First-principles data

| crystal | space group | case | functional | remark | result |
|---|---|---|---|---|---|
| KNbO3 | Pm | Zr substituting for K, 1 in 6 | rVV10 | doubtful: the moment doesn't fit the electron count, so bands are partly filled on this k-mesh | net spin moment of the cell 0.652 μB; largest spin moment on one atom 0.095 μB |
| Na2CaP2O7 | P-1 | Ge substituting for P (site 2 of 2), 1 in 8 | DFT-HSE06 | - | lattice constant a 5.483 Å; lattice constant b 7.079 Å; lattice constant c 9.011 Å; mean distance from the doped site to its 4 nearest neighbours 1.760 Å; change in volume per atom 1.335 % |
| TaIr | No. 51 | vanadium replacing Ir (site 1 of 2), 1 in 12 | DFT-PBEsol | - | density of states within about 0.4 eV of the Fermi level 0.801 states/eV per atom |
| BaPd4SnP2 | No. 123 | neutral Vac(P), 32-atom cell, from the pure elements | DFT-r2SCAN | - | formation energy 1.64 eV |
| Mn2Fe5 | No. 2 | (001) face, 12.3 Å film | DFT-HSE06 | - | magnetic moment 3.23 μB/atom |
| ZnInSn | No. 216 | Al(Zn), 1 in 8 | DFT-r2SCAN | - | density of states within about 0.4 eV of the Fermi level 0.428 states/eV per atom |
| Hf2MoPd | No. 225 | (110) face, 6.9 Å film | DFT (LDA) | - | density of states within about 0.2 eV of the Fermi level 0.968 states/eV per atom |
| TiRuRhZn | - | (110)-oriented film, about 8 Å thick, with Pd for the outermost Rh | mBEEF | doubtful | density of states within about 0.2 eV of the Fermi level 0.536 states/eV per atom |
| AgCuSn | No. 216 | (110) face, 4.3 Å film | optB86b-vdW | - | density of states within about 0.2 eV of the Fermi level 0.704 states/eV per atom |
| BeZn3Se4 | No. 121 | (100) face, 5.5 Å film | WC | - | ionization potential 5.63 eV |
| SrMgC4 | No. 12 | - | DFT-r2SCAN | doubtful: the cell and its end members may not have kept one structure | energy of mixing from MgC2 and SrC2 in the C2/m structure 0.513 meV/atom |
| Ti5CN4 | I4/mmm | neutral N vacancy (site 2 of 2), 50-atom cell, from the pure elements | r²SCAN+rVV10 | - | formation energy 3.24 eV |